Computed values

GaGeSi2N5 (P2_1/c, No. 14)
functional: r2SCAN
theoretical density: 4.35 g cm⁻³
E_coh: 5.23 eV/atom